Calculated properties

Formula, Case, Functional, Number of gauche defects in the tails [per cell], Average number of molecule–surface bonds [per molecule], Average adsorbate–substrate bond length d(S–Ni) [Å]
pristine Ni(111), "ordered monolayer of the thiol C18H38S (R-SH → RS* + ½ H2, R = octadecyl), grafting density 4.81 molecules/nm², 1 per simulation cell", rev-vdW-DF2, 0, 3, 2.24